DFT results

HfS2Te4Zr2 [Cm] was studied in r2SCAN+D3(BJ), where its mean density of states in a window of roughly ±0.4 eV centred on E_F equals 0.216 states/eV per atom. The neutral point defect V_{Se} (site 2 of 2) in Pd3Se4 [R-3m] (28-atom supercell) was studied in optB88-vdW, where its mean density of states in a window of roughly ±0.4 eV centred on E_F equals 0.389 states/eV per atom. Within HSE06, the neutral point defect W_{Ir} in IrO5W [Amm2] (28-atom supercell) is found to have a mean density of states in a window of roughly ±0.4 eV centred on E_F of 0.218 states/eV per atom. Within PBEsol, the neutral point defect V_{Ag} (site 4 of 4) in Ag4Al7 [P1] (33-atom supercell) is found to have a mean density of states in a window of roughly ±0.4 eV centred on E_F of 0.334 states/eV per atom.